Computed values

According to PBE+U, EuGeSi3O9 in P-6c2 has a lattice constant a of 6.551 Å and a lattice constant c of 9.701 Å.
At the DFT (PBE) level, Sr2ZrRuO6 in #123 (at 2 GPa) shows a lattice constant a of 4.064 Å, a lattice constant c of 8.102 Å, a density of 5.752 g/cm³ and a mean distance to the nearest neighbour of 2.168 Å.